Within r2SCAN+rVV10, the (001) surface of α-PbO2-type (Pbcn) GeO2 (with water at a chemical potential of -1.5 eV from a free molecule's energy at 0 K, lowest termination found) (remark: not checked against measurements) is found to have a water coverage of 4.4 H2O per nm².